DFT results

At the HSE06 on r²SCAN geometries level, β-Ga2O3 (C2/m) with Zr on 4.17% of the Ga sites (1.6×10²¹ cm⁻³) (periodic array of neutral dopants, site beside 6 O, at the undoped r2SCAN lattice, site symmetry m, no spin-orbit coupling) (remark: not checked against measurements) shows a number of free electrons per dopant of 1 and a calculated band gap of the undoped host of 4.149 eV.